r2SCAN meta-GGA gives the (01-12) surface of Li4Ga2Al (R-3m) a work function Φ of 3.12 eV.
r2SCAN meta-GGA gives the (0001) SiC surface (#194) a work function Φ of 5.09 eV. In experiments on SiC (6H, P63mc), the work function is 4.5 eV (single crystal, (0001) face).
r2SCAN meta-GGA gives the (10-10) CuAl6Ge2 surface (#189) a work function Φ of 4.38 eV.
r2SCAN meta-GGA gives the (11-23) NiSn surface (#194) (ISPIN = 1) a work function Φ of 4.50 eV.
DFT (PBEsol) predicts that the (110) Sc6SiN4 surface (#139) has a work function Φ of 3.09 eV.
r2SCAN meta-GGA gives the (01-15) surface of IrPtSb3 (R-3) a work function Φ of 4.75 eV.
r2SCAN meta-GGA predicts that the (10-1) Sc3CS2 surface (#12) has a work function Φ of 2.88 eV.
r2SCAN meta-GGA gives the (110) PtBeGe surface (#216) a work function Φ of 4.75 eV.
r2SCAN meta-GGA gives the (110) LiCu2S2 surface (#122) a work function Φ of 5.01 eV.
DFT (PBEsol) gives the (0001) surface of La5CuBi3 (P63/mcm) a work function Φ of 2.71 eV.
r2SCAN meta-GGA predicts that the (10-12) Ta3C2N surface (#194) has a work function Φ of 3.66 eV.
r2SCAN meta-GGA gives the (20-21) surface of HfTi3 (P63/mmc) a work function Φ of 3.94 eV.